Relaxed structures from a DFT study of interstitial O near the interface of amorphous SiO2 on amorphous InGaZnO4 (model 2)

They can include metastable forms and reference structures, such as a clean host or a free molecule. Learned potentials proposed many of the starting structures, and made any amorphous part.

A periodic cell (Ga20In20O151Si35Zn20), relaxed in r2SCAN:
246
Lattice="11 0 0 0 11 0 0 0 26.7144" pbc="T T T"
In 8.415 5.855 0.048
In 0.014 9.067 0.085
Zn 9.054 1.184 0.195
O 3.525 9.052 0.155
O 7.333 3.974 0.401
Zn 10.788 3.556 0.562
O 6.711 6.961 0.739
O 6.824 9.554 0.928
O 9.762 10.584 1.023
Zn 6.03 0.336 1.12
Ga 2.595 10.523 1.119
Zn 2.667 7.56 1.231
O 9.735 7.845 1.303
Zn 2.405 2.539 1.702
O 3.943 6.218 1.677
O 4.278 0.021 1.817
O 9.646 2.457 1.782
O 1.462 9.185 1.82
O 1.077 4.078 2
O 9.077 5.36 2.066
O 1.675 0.851 2.181
In 8.478 9.242 2.291
Zn 10.6 0.736 2.426
O 6.684 1.808 2.393
Zn 10.687 6.597 2.378
In 7.95 3.484 2.456
In 5.713 6.615 2.567
O 1.478 6.83 2.938
O 3.57 3.314 2.962
In 2.813 5.22 3.165
O 7.454 7.582 3.452
Ga 4.571 10.214 3.464
O 6.737 4.995 3.597
Ga 1.64 8.579 3.638
O 8.928 10.781 3.607
In 0.035 3.584 3.725
O 3.541 8.704 3.716
Ga 8.472 5.948 3.83
O 6.357 10.093 3.815
O 6.512 1.924 3.87
O 0.153 1.623 4.226
Zn 4.623 2.327 4.172
Zn 1.912 0.807 4.292
O 9.121 4.028 4.361
O 4.425 6.198 4.407
O 10.041 6.712 4.425
O 3.839 0.522 4.564
O 0.927 9.991 4.631
Ga 7.398 0.418 4.678
Zn 10.147 0.099 5.144
O 1.496 4.624 5.07
Zn 6.84 8.539 5.13
Ga 5.712 5.069 5.303
Ga 3.699 7.645 5.457
O 1.777 7.746 5.551
O 4.508 3.624 5.678
O 8.681 1.264 5.776
O 5.007 8.924 6
In 0.223 6.305 6.112
O 6.608 6.657 6.118
O 8.211 9.532 6.09
Ga 2.687 3.622 6.171
O 6.204 0.865 6.35
O 2.305 1.801 6.264
In 9.028 3.218 6.393
O 7.026 4.162 6.383
Ga 1.084 9.44 6.473
In 4.339 10.952 6.561
O 10.987 10.93 6.946
O 3.941 6.607 7.038
O 9.528 5.269 7.097
Zn 6.133 2.656 7.288
Ga 7.712 5.738 7.31
O 2.674 9.838 7.294
Zn 7.899 0.416 7.441
Ga 0.868 1.454 7.426
O 10.858 2.986 7.44
O 10.829 8.293 7.428
Zn 5.529 7.668 7.525
Ga 9.006 8.811 7.547
O 2.719 4.087 7.942
O 8.02 2.301 8.169
O 1.026 6.087 8.185
O 8.173 7.362 8.321
Ga 2.929 5.929 8.385
O 4.387 0.588 8.61
Zn 10.995 4.475 8.673
O 8.375 10.077 8.806
Zn 3.313 2.468 8.866
O 5.361 3.041 9.008
O 1.642 1.397 9.1
O 7.161 5.215 9.062
O 5.391 8.712 9.061
Ga 0.626 7.8 9.218
In 3.505 9.684 9.206
O 2.541 7.714 9.56
Ga 8.587 2.707 9.842
O 4.143 5.735 9.82
Ga 8.681 6.167 9.801
Ga 5.626 4.622 9.921
O 0.493 9.557 10.034
Zn 9.826 10.551 10.04
O 9.933 1.491 10.186
O 9.475 4.387 10.157
O 10.288 7.071 10.232
In 7 8.937 10.316
In 5.243 1.322 10.444
Ga 0.671 1.975 10.524
O 1.02 3.796 10.834
O 3.654 2.612 10.853
O 7.33 2.151 11.114
Ga 3.676 7.065 11.138
O 3.48 10.576 11.084
O 7.85 7.113 11.168
O 6.083 10.615 11.323
O 8.711 9.73 11.535
Ga 2.718 3.899 11.659
In 1.55 10.103 11.747
O 5.883 4.726 11.752
Zn 10.563 4.671 11.908
O 5.28 7.855 11.874
O 0.894 1.089 12.107
O 2.958 5.67 12.239
In 9.641 7.937 12.239
O 2.688 8.252 12.287
In 7.625 0.399 12.443
Zn 6.906 3.383 12.681
O 10.76 6.296 12.847
In 6.673 6.401 12.766
In 4.375 9.627 12.785
Zn 1.447 7.032 13.174
O 0.284 9.06 13.3
O 2.588 3.4 13.432
O 6.168 1.826 13.489
O 8.073 4.738 13.516
O 10.337 3.47 13.606
O 8.996 0.754 13.838
O 8.15 7.577 13.821
O 2.431 10.479 13.806
In 0.939 2.098 13.893
O 5.596 10.466 14.205
In 3.457 5.066 14.26
O 5.274 6.203 14.405
Si 1.122 9.847 14.485
Si 9.168 4.107 14.567
Si 5.604 0.985 14.765
O 0.16 0.065 15.004
Si 9.517 0.002 15.136
O 2.159 6.49 15.076
O 4.148 1.529 15.24
Si 8.158 8.118 15.344
O 8.929 9.523 15.307
O 8.286 3.041 15.419
O 4.019 8.228 15.585
O 1.629 2.464 15.74
O 9.845 5.03 15.739
Si 5.293 7.228 15.697
O 6.596 8.136 15.798
O 1.42 8.901 15.753
Si 2.516 7.759 16.039
O 6.595 1.156 16.052
Si 3.155 2.411 16.141
O 3.866 3.986 16.153
O 9.187 0.806 16.489
Si 7.981 1.875 16.488
O 8.893 7.27 16.488
O 5.086 6.222 16.949
Si 9.386 5.854 17.064
Si 4.636 4.748 17.426
O 2.561 7.515 17.619
O 3.172 1.964 17.68
O 5.895 3.884 17.863
O 8.189 5.103 17.852
O 7.979 2.452 17.995
O 10.53 6.157 18.168
O 0.753 0.801 18.417
Si 7.389 3.86 18.497
O 3.619 4.86 18.647
Si 2.024 1.789 18.798
Si 2.56 7.944 19.18
O 1.409 3.208 19.267
O 9.868 9.794 19.269
O 2.983 9.482 19.425
Si 10.861 0.068 19.573
Si 10.847 6.566 19.713
O 1.1 7.578 19.738
O 2.896 1.1 19.981
O 3.612 7.072 20.02
O 7.388 3.918 20.104
Si 3.803 5.485 20.142
O 9.939 1.157 20.365
O 9.68 7.44 20.443
O 0.161 5.181 20.516
Si 2.566 10.615 20.521
Si 9.294 9.008 20.618
O 0.969 10.519 20.634
Si 1.284 4.013 20.668
O 5.292 5.324 20.669
O 2.691 4.744 21.041
O 7.704 9.078 20.985
Si 6.497 4.497 21.331
Si 9.411 0.612 21.808
O 1.003 2.888 21.793
O 9.835 9.998 21.846
O 7.788 0.57 21.905
O 3.212 10.463 21.963
O 5.807 3.29 22.15
O 7.357 5.492 22.237
Si 7.255 10.046 22.243
O 5.667 9.898 22.345
O 10.067 1.53 22.958
Si 4.405 10.635 23.019
Si 0.486 2.289 23.194
O 4.861 1.147 23.334
O 9.645 5.042 23.384
O 8.827 7.454 23.36
Si 5.289 2.681 23.537
Si 8.277 5.923 23.496
O 7.867 9.779 23.73
O 1.425 1.249 24.031
O 3.94 3.403 24.136
O 0.48 3.513 24.231
O 0.982 6.036 24.258
Si 8.886 8.703 24.397
O 3.885 9.963 24.383
Si 10.803 4.942 24.482
O 6.481 2.917 24.616
O 3.253 7.383 24.802
O 7.564 5.691 24.893
O 10.326 9.199 24.86
Si 2.089 6.406 25.382
Si 4.018 8.703 25.379
O 5.606 8.403 25.46
Si 1.258 1.29 25.66
Si 3.51 3.556 25.687
O 8.172 8.219 25.805
O 2.789 4.988 25.901
O 10.259 4.967 26.032
O 10.836 1.854 26.189
Si 6.448 2.935 26.242
O 2.434 2.391 26.251
O 1.576 10.836 26.281
O 7.07 1.452 26.636
O 4.84 3.202 26.588
O 1.318 7.171 26.58
Si 6.749 8.329 26.57

A periodic cell (Ga20In20O151Si35Zn20), relaxed in r2SCAN:
246
Lattice="11 0 0 0 11 0 0 0 26.7144" pbc="T T T"
In 8.163 5.559 0
O 3.473 9.004 0.088
In 0.019 9.091 0.121
Zn 9.173 1.218 0.232
O 7.286 1.399 0.212
Zn 10.86 3.64 0.599
O 7.118 3.807 0.636
O 5.003 1.789 0.661
O 6.666 6.894 0.753
O 6.875 9.496 0.922
Zn 5.983 0.187 0.954
Ga 2.674 10.501 1.087
O 9.907 10.651 1.086
Zn 2.63 7.561 1.209
Zn 3.274 2.299 1.469
O 9.877 7.932 1.501
O 3.915 6.243 1.698
O 9.724 2.512 1.844
O 1.484 9.28 1.823
O 4.382 10.665 1.854
O 8.961 5.354 2.011
O 1.948 0.982 2.107
O 0.828 4.55 2.065
Zn 10.758 6.378 2.229
Zn 10.897 0.835 2.294
In 8.541 9.256 2.359
In 7.93 3.369 2.591
In 5.696 6.612 2.601
O 1.5 6.943 2.901
O 3.467 3.304 3.061
In 2.76 5.245 3.155
O 6.646 1.997 3.475
O 7.455 7.623 3.467
Ga 1.607 8.645 3.627
Ga 4.643 10.158 3.579
O 8.929 10.857 3.602
In 0.048 3.601 3.722
O 6.742 5.046 3.657
Ga 8.484 5.985 3.771
O 3.505 8.736 3.808
O 6.436 10.132 3.864
O 0.265 1.625 4.128
Zn 4.867 2.434 4.074
Zn 2.069 0.94 4.214
O 9.139 4.024 4.382
O 4.414 6.227 4.43
O 10.087 6.646 4.384
O 3.97 0.614 4.519
Ga 7.377 0.638 4.518
O 0.914 10.057 4.622
Zn 10.186 0.148 5.064
O 1.535 4.643 5.066
Zn 6.91 8.615 5.168
Ga 5.737 5.139 5.331
Ga 3.683 7.69 5.467
O 1.745 7.79 5.57
O 8.733 1.307 5.702
O 4.592 3.636 5.659
O 5.02 8.998 5.991
Ga 2.765 3.639 6.12
In 0.238 6.316 6.1
O 8.299 9.546 6.149
O 2.361 1.819 6.239
O 6.623 6.723 6.163
O 6.253 0.948 6.273
In 9.046 3.271 6.406
O 7.061 4.221 6.415
In 4.356 0.046 6.539
Ga 1.088 9.48 6.467
O 10.987 10.998 6.887
O 3.943 6.674 7.047
O 9.55 5.314 7.135
Zn 7.936 0.376 7.334
Zn 6.162 2.694 7.273
Ga 7.731 5.79 7.341
O 2.682 9.911 7.274
Ga 0.909 1.497 7.393
O 10.893 3.024 7.412
Zn 5.535 7.735 7.517
O 10.868 8.341 7.476
Ga 9.05 8.822 7.616
O 2.79 4.106 7.896
O 8.048 2.276 8.137
O 1.052 6.094 8.187
Ga 2.948 5.941 8.376
O 8.194 7.389 8.386
O 4.429 0.615 8.592
Zn 10.996 4.504 8.671
O 8.38 10.114 8.827
Zn 3.35 2.502 8.855
O 5.404 3.058 9.005
O 1.675 1.431 9.07
O 7.189 5.225 9.084
O 5.401 8.736 9.074
Ga 0.651 7.812 9.233
In 3.519 9.711 9.182
O 2.563 7.74 9.562
Ga 8.604 2.692 9.824
O 4.154 5.741 9.818
Ga 8.71 6.162 9.835
Ga 5.646 4.64 9.929
O 0.5 9.573 10.046
Zn 9.829 10.565 10.071
O 9.968 1.501 10.165
O 9.495 4.375 10.16
O 10.323 7.065 10.253
In 7.025 8.933 10.316
In 5.279 1.332 10.433
Ga 0.703 1.982 10.509
O 3.687 2.629 10.836
O 1.046 3.801 10.835
O 7.354 2.14 11.108
Ga 3.692 7.075 11.136
O 3.488 10.588 11.069
O 7.874 7.108 11.196
O 6.089 10.614 11.322
O 8.719 9.726 11.554
Ga 2.743 3.906 11.656
O 5.899 4.726 11.76
In 1.565 10.102 11.752
Zn 10.585 4.66 11.92
O 5.299 7.854 11.875
O 0.914 1.094 12.094
O 2.981 5.674 12.245
In 9.655 7.932 12.265
O 2.706 8.257 12.291
In 7.617 0.382 12.469
Zn 6.932 3.38 12.677
In 6.681 6.4 12.784
In 4.396 9.636 12.766
O 10.777 6.285 12.863
Zn 1.468 7.023 13.172
O 0.297 9.054 13.303
O 2.612 3.389 13.423
O 6.177 1.836 13.497
O 8.087 4.729 13.532
O 10.351 3.463 13.622
O 8.155 7.572 13.842
O 2.438 10.48 13.81
O 8.995 0.735 13.856
In 0.958 2.089 13.889
O 5.624 10.47 14.19
In 3.47 5.048 14.271
O 5.277 6.197 14.42
Si 1.133 9.838 14.492
Si 9.182 4.1 14.585
Si 5.619 0.984 14.77
O 0.168 0.054 15.01
O 2.165 6.473 15.073
Si 9.524 10.986 15.154
O 4.157 1.505 15.252
O 8.943 9.504 15.336
O 8.306 3.033 15.442
Si 8.152 8.11 15.366
O 4.014 8.214 15.616
O 1.643 2.459 15.735
Si 5.29 7.217 15.717
O 9.851 5.029 15.758
O 6.585 8.14 15.806
O 1.425 8.886 15.756
O 6.608 1.152 16.058
Si 2.509 7.735 16.051
Si 3.164 2.386 16.155
O 3.886 3.956 16.165
O 9.197 0.792 16.506
Si 7.993 1.865 16.508
O 8.853 7.244 16.515
O 5.083 6.203 16.965
Si 9.39 5.844 17.088
Si 4.649 4.723 17.439
O 2.532 7.461 17.626
O 3.159 1.917 17.689
O 5.922 3.881 17.876
O 8.233 5.07 17.914
O 7.984 2.427 18.02
O 10.546 6.194 18.164
O 0.725 0.773 18.423
Si 7.404 3.835 18.538
O 3.621 4.796 18.655
Si 2.007 1.745 18.807
Si 2.587 7.875 19.191
O 1.395 3.17 19.26
O 9.815 9.792 19.289
O 2.987 9.42 19.419
Si 10.837 0.042 19.584
Si 10.842 6.543 19.729
O 1.155 7.476 19.803
O 2.865 1.036 19.991
O 3.689 7.015 19.987
O 7.372 3.876 20.145
Si 3.774 5.418 20.154
O 9.956 1.137 20.413
O 0.062 5.12 20.492
O 9.7 7.441 20.465
Si 2.542 10.541 20.515
Si 1.218 3.987 20.648
O 0.947 10.432 20.604
Si 9.286 8.998 20.652
O 5.195 5.113 20.774
O 2.587 4.773 21.022
O 7.701 9.057 21.029
Si 6.518 4.465 21.4
O 0.965 2.867 21.778
Si 9.431 0.594 21.861
O 9.84 9.975 21.887
O 7.812 0.551 21.968
O 3.162 10.342 21.966
O 7.331 5.632 22.14
O 5.657 9.961 22.326
Si 7.249 10.036 22.277
O 6.081 3.302 22.419
O 10.08 1.521 23.01
Si 4.366 10.668 22.976
O 4.667 1.232 23.146
Si 0.48 2.327 23.21
O 9.505 4.941 23.382
O 8.859 7.399 23.435
Si 8.197 5.909 23.475
Si 5.246 2.653 23.631
O 7.813 9.702 23.768
O 1.455 1.332 24.047
O 3.921 3.533 24.047
O 0.481 3.6 24.196
O 0.724 6.2 24.209
Si 8.868 8.666 24.448
O 3.975 10.04 24.405
Si 10.687 4.968 24.462
O 3.107 7.516 24.647
O 7.392 5.605 24.818
O 6.206 2.512 24.924
O 10.271 9.253 24.919
Si 1.912 6.58 25.245
Si 3.998 8.714 25.318
O 5.572 8.329 25.477
Si 3.447 3.83 25.567
Si 1.363 1.407 25.679
O 2.56 5.157 25.717
O 8.17 8.114 25.838
O 10.136 4.951 26.014
O 2.512 2.558 26.185
O 10.939 1.948 26.255
O 1.692 10.95 26.272
O 4.757 3.904 26.503
O 1.245 7.29 26.536
Si 6.104 2.754 26.553
Si 6.739 8.247 26.574

A periodic cell (Ga20In20O151Si35Zn20), relaxed in r2SCAN:
246
Lattice="11 0 0 0 11 0 0 0 26.7144" pbc="T T T"
In 10.996 9.022 0.049
O 7.011 1.458 0.075
In 8.398 5.883 0.077
O 3.456 9.02 0.138
Zn 8.999 1.105 0.176
Zn 10.653 3.499 0.544
O 7.239 3.992 0.507
O 6.694 6.991 0.748
O 6.801 9.574 0.948
O 9.735 10.517 0.994
Ga 2.522 10.503 1.11
Zn 5.963 0.338 1.228
Zn 2.662 7.537 1.238
O 9.718 7.75 1.229
O 9.521 2.365 1.72
Zn 2.187 2.587 1.654
O 3.95 6.188 1.695
O 1.412 9.161 1.823
O 4.192 10.948 1.81
O 0.896 4.145 1.949
O 1.589 0.842 2.14
O 9.06 5.349 2.079
Zn 10.735 6.495 2.274
In 8.504 9.184 2.258
Zn 10.535 0.715 2.431
In 7.968 3.498 2.498
In 5.723 6.624 2.576
O 5.911 1.84 2.721
O 1.479 6.827 2.936
O 3.17 3.256 3.127
In 2.828 5.264 3.222
O 7.465 7.602 3.453
Ga 4.553 10.211 3.472
O 6.758 5.023 3.615
Ga 1.621 8.578 3.642
O 9.002 10.693 3.607
O 7.064 2.001 3.651
O 3.534 8.69 3.713
In 0.11 3.629 3.802
Ga 8.512 5.975 3.845
O 6.359 10.151 3.788
Zn 4.557 2.326 4.035
Zn 1.91 0.84 4.242
O 0.147 1.65 4.218
O 9.184 4.082 4.4
O 4.442 6.209 4.421
O 10.071 6.759 4.419
Ga 7.468 0.413 4.64
O 3.824 0.524 4.554
O 0.952 10.011 4.637
O 1.51 4.681 5.127
Zn 6.853 8.568 5.118
Zn 10.194 0.1 5.151
Ga 5.747 5.073 5.299
Ga 3.708 7.672 5.46
O 4.552 3.595 5.57
O 1.785 7.761 5.551
O 8.72 1.263 5.763
O 5.029 8.95 5.974
Ga 2.742 3.623 6.137
In 0.224 6.333 6.124
O 6.632 6.671 6.117
O 8.208 9.551 6.106
O 6.224 0.889 6.285
O 2.323 1.817 6.259
In 9.046 3.225 6.394
O 7.044 4.174 6.396
Ga 1.11 9.456 6.479
In 4.354 10.987 6.542
O 3.959 6.644 7.04
O 0.016 10.943 6.961
O 9.542 5.286 7.125
Zn 6.157 2.648 7.269
Ga 7.723 5.752 7.32
O 2.708 9.844 7.286
Zn 7.904 0.411 7.413
Ga 0.893 1.477 7.425
O 10.874 3.001 7.443
O 10.845 8.305 7.433
Zn 5.557 7.696 7.51
Ga 9.021 8.823 7.554
O 2.801 4.104 7.9
O 8.038 2.294 8.159
O 1.049 6.091 8.196
O 8.182 7.38 8.332
Ga 2.95 5.939 8.376
O 4.417 0.602 8.595
Zn 10.978 4.501 8.667
O 8.388 10.093 8.806
Zn 3.338 2.49 8.858
O 5.392 3.049 8.993
O 1.669 1.422 9.098
O 7.172 5.23 9.068
O 5.414 8.728 9.051
Ga 0.644 7.807 9.226
In 3.531 9.697 9.199
O 2.559 7.733 9.563
Ga 8.598 2.708 9.836
O 4.15 5.74 9.82
Ga 8.692 6.176 9.809
Ga 5.634 4.628 9.918
O 0.503 9.565 10.036
Zn 9.838 10.563 10.04
O 9.952 1.501 10.179
O 9.481 4.391 10.162
O 10.301 7.076 10.235
In 7.018 8.944 10.311
In 5.266 1.336 10.432
Ga 0.687 1.989 10.52
O 3.687 2.642 10.843
O 1.034 3.806 10.841
O 7.345 2.154 11.112
Ga 3.683 7.075 11.136
O 3.489 10.59 11.076
O 7.863 7.121 11.176
O 6.091 10.623 11.316
O 8.722 9.739 11.535
Ga 2.733 3.91 11.659
O 5.896 4.735 11.749
In 1.561 10.112 11.746
Zn 10.574 4.676 11.914
O 5.289 7.864 11.868
O 0.905 1.098 12.102
O 2.968 5.682 12.242
In 9.649 7.945 12.248
O 2.698 8.264 12.29
In 7.628 0.4 12.447
Zn 6.915 3.39 12.679
In 6.677 6.41 12.77
In 4.386 9.638 12.775
O 10.769 6.303 12.852
Zn 1.456 7.043 13.177
O 0.291 9.068 13.3
O 2.6 3.407 13.43
O 6.177 1.835 13.489
O 8.072 4.74 13.53
O 10.337 3.473 13.611
O 8.152 7.585 13.828
O 2.435 10.49 13.806
O 8.989 0.743 13.853
In 0.946 2.105 13.889
O 5.605 10.473 14.198
In 3.46 5.075 14.264
O 5.273 6.219 14.408
Si 1.127 9.856 14.486
Si 9.17 4.107 14.577
Si 5.61 0.99 14.762
O 0.163 0.073 15.007
O 2.161 6.497 15.083
Si 9.521 10.996 15.149
O 4.152 1.532 15.234
O 8.952 9.509 15.331
O 8.294 3.04 15.435
Si 8.155 8.118 15.354
O 4.015 8.238 15.603
O 1.635 2.479 15.734
O 9.846 5.03 15.75
Si 5.29 7.24 15.703
O 6.589 8.157 15.796
O 1.42 8.909 15.755
O 6.595 1.158 16.053
Si 3.162 2.417 16.134
Si 2.512 7.766 16.051
O 3.881 3.988 16.151
O 9.186 0.8 16.502
Si 7.981 1.871 16.5
O 8.855 7.249 16.504
O 5.088 6.229 16.953
Si 9.389 5.848 17.078
Si 4.644 4.752 17.428
O 2.547 7.521 17.631
O 3.168 1.964 17.672
O 5.909 3.9 17.87
O 8.227 5.08 17.903
O 7.968 2.437 18.011
O 10.548 6.183 18.156
O 0.745 0.792 18.397
Si 7.393 3.847 18.524
O 3.617 4.847 18.643
Si 2.01 1.785 18.78
Si 2.565 7.933 19.197
O 9.858 9.787 19.248
O 1.384 3.199 19.251
O 2.986 9.469 19.452
Si 10.849 0.062 19.553
Si 10.842 6.563 19.713
O 1.113 7.553 19.773
O 2.881 1.099 19.964
O 3.63 7.054 20.016
O 7.367 3.889 20.134
Si 3.784 5.462 20.144
O 9.922 1.153 20.337
O 9.671 7.439 20.433
O 0.118 5.163 20.502
Si 2.553 10.621 20.521
Si 9.276 9.005 20.597
O 0.955 10.518 20.62
Si 1.247 4.002 20.652
O 5.249 5.252 20.709
O 2.645 4.743 21.027
O 7.684 9.07 20.96
Si 6.475 4.457 21.368
Si 9.38 0.609 21.777
O 0.972 2.878 21.78
O 9.811 9.999 21.823
O 7.756 0.564 21.86
O 3.192 10.509 21.968
O 5.833 3.247 22.224
Si 7.228 10.042 22.212
O 7.309 5.482 22.265
O 5.639 9.884 22.323
O 10.023 1.528 22.933
Si 4.388 10.619 23.026
Si 0.445 2.278 23.177
O 4.881 1.106 23.406
O 9.606 5.044 23.383
O 8.763 7.451 23.36
Si 8.235 5.917 23.517
Si 5.296 2.645 23.606
O 7.845 9.795 23.701
O 1.381 1.232 24.011
O 3.931 3.363 24.174
O 0.432 3.495 24.222
O 0.944 6.012 24.271
Si 8.845 8.71 24.381
O 3.836 9.913 24.359
Si 10.758 4.923 24.483
O 6.454 2.886 24.723
O 3.228 7.335 24.805
O 10.3 9.177 24.829
O 7.543 5.685 24.927
Si 2.058 6.369 25.391
Si 3.973 8.671 25.373
O 5.566 8.405 25.474
Si 1.197 1.255 25.637
Si 3.462 3.52 25.713
O 8.127 8.264 25.796
O 2.75 4.954 25.917
O 10.202 4.942 26.027
O 10.767 1.807 26.154
O 2.361 2.366 26.248
O 1.526 10.801 26.253
Si 6.384 2.923 26.35
O 1.295 7.132 26.597
Si 6.715 8.36 26.578
O 4.764 3.171 26.658

A periodic cell (Ga20In20O151Si35Zn20, charge -1, net moment 1 μB), relaxed in r2SCAN:
246
Lattice="11 0 0 0 11 0 0 0 26.7144" pbc="T T T"
In 8.204 5.457 0.02
O 7.397 1.067 0.057
O 3.499 9.032 0.126
In 10.98 9.045 0.124
Zn 9.289 1.125 0.19
O 4.233 3.943 0.34
O 5.067 1.855 0.354
O 7.203 3.628 0.583
Zn 10.899 3.565 0.61
O 6.665 6.736 0.72
Zn 5.932 0.041 0.902
O 6.768 9.31 0.985
Ga 2.603 10.545 1.082
O 9.909 10.565 1.103
Zn 2.631 7.575 1.238
O 9.823 7.841 1.444
Zn 3.42 2.317 1.504
O 3.929 6.232 1.674
O 9.745 2.45 1.834
O 1.48 9.275 1.836
O 4.306 10.864 1.855
O 1.91 1.059 2.03
O 0.858 4.519 2.049
O 8.942 5.268 2.023
Zn 10.793 6.394 2.254
In 8.533 9.21 2.333
Zn 10.811 0.761 2.384
In 7.98 3.343 2.625
In 5.71 6.588 2.605
O 1.551 6.921 2.944
In 2.78 5.199 3.126
O 3.429 3.227 3.2
O 6.654 1.967 3.43
O 7.451 7.59 3.467
Ga 4.631 10.191 3.531
Ga 1.653 8.639 3.635
O 8.963 10.802 3.583
In 0.088 3.582 3.716
O 6.749 5.015 3.672
Ga 8.498 5.96 3.765
O 3.563 8.718 3.764
O 6.423 10.13 3.83
Zn 2.095 0.971 4.123
O 0.287 1.619 4.173
Zn 4.912 2.406 4.152
O 9.181 4.019 4.392
O 4.429 6.206 4.423
O 10.089 6.651 4.376
O 3.956 0.607 4.521
Ga 7.423 0.609 4.466
O 0.992 10.059 4.624
Zn 10.197 0.144 5.094
O 1.54 4.634 5.092
Zn 6.891 8.62 5.147
Ga 5.755 5.138 5.346
Ga 3.711 7.678 5.453
O 1.784 7.785 5.585
O 8.696 1.321 5.676
O 4.625 3.636 5.715
O 5.019 8.989 6.002
Ga 2.782 3.628 6.131
In 0.267 6.313 6.075
O 8.27 9.546 6.148
O 6.638 6.722 6.171
O 6.205 0.96 6.275
O 2.411 1.807 6.304
In 9.054 3.241 6.403
O 7.089 4.224 6.426
In 4.327 0.057 6.54
Ga 1.113 9.488 6.46
O 0.002 10.977 6.927
O 3.966 6.657 7.048
O 9.577 5.309 7.136
Zn 7.894 0.382 7.296
Zn 6.157 2.699 7.27
Ga 7.756 5.79 7.341
O 2.692 9.906 7.303
Ga 0.925 1.477 7.407
O 10.896 2.999 7.426
Zn 5.545 7.739 7.516
O 10.879 8.335 7.466
Ga 9.066 8.834 7.593
O 2.788 4.104 7.91
O 8.057 2.27 8.147
O 1.067 6.105 8.195
Ga 2.961 5.932 8.373
O 8.225 7.396 8.386
O 4.435 0.613 8.617
Zn 10.98 4.521 8.621
O 8.389 10.122 8.814
Zn 3.347 2.495 8.862
O 5.412 3.068 9.017
O 1.67 1.427 9.103
O 7.197 5.245 9.093
O 5.415 8.716 9.094
Ga 0.661 7.812 9.224
In 3.541 9.712 9.195
O 2.574 7.749 9.581
Ga 8.613 2.707 9.816
O 4.149 5.737 9.836
Ga 8.722 6.177 9.836
Ga 5.653 4.65 9.929
Zn 9.855 10.581 10.024
O 0.507 9.57 10.055
O 9.96 1.511 10.216
O 9.507 4.389 10.161
O 10.341 7.068 10.27
In 7.064 8.964 10.284
In 5.296 1.348 10.428
Ga 0.701 1.994 10.529
O 3.695 2.625 10.858
O 1.054 3.799 10.889
O 7.365 2.168 11.117
Ga 3.683 7.083 11.141
O 3.494 10.583 11.087
O 7.882 7.132 11.197
O 6.112 10.626 11.324
O 8.749 9.747 11.541
Ga 2.761 3.906 11.674
O 5.903 4.742 11.768
In 1.569 10.108 11.758
Zn 10.594 4.685 11.916
O 5.285 7.852 11.895
O 0.915 1.096 12.115
O 2.975 5.683 12.26
In 9.664 7.949 12.258
O 2.698 8.262 12.314
In 7.665 0.413 12.428
Zn 6.924 3.393 12.685
In 6.681 6.422 12.779
In 4.408 9.641 12.764
O 10.767 6.296 12.891
Zn 1.46 7.035 13.183
O 0.291 9.069 13.32
O 6.2 1.829 13.499
O 2.631 3.402 13.452
O 10.345 3.468 13.637
O 8.074 4.738 13.563
O 8.154 7.594 13.847
O 2.434 10.494 13.827
O 8.975 0.724 13.889
In 0.965 2.107 13.893
O 5.596 10.466 14.216
In 3.47 5.08 14.276
O 5.28 6.22 14.433
Si 1.129 9.855 14.502
Si 9.178 4.102 14.598
Si 5.622 0.985 14.765
O 0.164 0.067 15.033
O 2.165 6.487 15.113
O 4.167 1.535 15.243
Si 9.524 10.984 15.179
Si 8.148 8.115 15.374
O 8.967 9.493 15.381
O 8.306 3.037 15.467
O 4.011 8.234 15.641
O 1.644 2.471 15.747
Si 5.289 7.242 15.725
O 9.851 5.023 15.781
O 6.58 8.169 15.813
O 1.42 8.904 15.772
O 6.6 1.15 16.066
Si 3.171 2.406 16.147
Si 2.507 7.76 16.076
O 3.89 3.977 16.172
O 9.188 0.791 16.532
Si 7.983 1.861 16.52
O 8.811 7.221 16.527
O 5.092 6.226 16.977
Si 9.382 5.839 17.104
Si 4.647 4.747 17.443
O 3.17 1.923 17.68
O 2.534 7.523 17.661
O 5.914 3.905 17.898
O 7.955 2.416 18.037
O 8.251 5.053 17.958
O 10.542 6.221 18.168
O 0.731 0.775 18.419
Si 7.393 3.828 18.562
O 3.605 4.832 18.648
Si 2.007 1.761 18.787
O 1.386 3.192 19.216
Si 2.57 7.913 19.232
O 9.833 9.786 19.285
O 2.983 9.448 19.506
Si 10.831 0.057 19.58
Si 10.829 6.564 19.734
O 1.129 7.513 19.823
O 2.862 1.077 19.989
O 3.656 7.03 20.025
O 7.347 3.853 20.172
Si 3.759 5.432 20.154
O 9.912 1.147 20.372
O 0.064 5.133 20.483
O 9.674 7.449 20.469
Si 1.209 3.985 20.619
Si 9.266 9.012 20.645
O 0.934 10.496 20.638
Si 2.531 10.603 20.565
O 5.192 5.141 20.751
O 2.584 4.754 21.017
O 7.674 9.082 21
Si 6.485 4.466 21.411
O 0.948 2.833 21.714
Si 9.391 0.621 21.828
O 7.774 0.573 21.942
O 9.806 10.004 21.871
O 3.136 10.475 22.029
O 7.304 5.615 22.164
O 5.621 10.033 22.292
Si 7.217 10.056 22.255
O 5.981 3.319 22.418
O 10.021 1.574 22.962
Si 4.365 10.714 23.037
Si 0.454 2.321 23.159
O 4.688 1.259 23.343
O 9.495 4.934 23.372
O 8.817 7.402 23.419
Si 8.188 5.901 23.489
Si 5.297 2.7 23.733
O 7.769 9.701 23.739
O 1.387 1.27 23.968
O 0.518 3.617 24.108
O 0.66 6.238 24.211
O 4.064 3.596 24.311
Si 10.685 4.947 24.447
Si 8.821 8.666 24.443
O 4.002 9.999 24.425
O 3.061 7.511 24.676
O 7.413 5.588 24.843
O 6.421 2.635 24.892
O 10.222 9.254 24.908
Si 1.85 6.59 25.256
Si 3.985 8.682 25.355
O 5.531 8.206 25.488
Si 1.291 1.321 25.607
Si 3.296 3.792 25.721
O 2.418 5.129 25.695
O 8.124 8.115 25.821
O 10.159 4.871 25.999
O 10.874 1.922 26.13
O 2.398 2.462 26.102
O 1.612 10.871 26.22
Si 6.494 2.412 26.493
O 1.23 7.297 26.562
Si 6.706 8.118 26.584
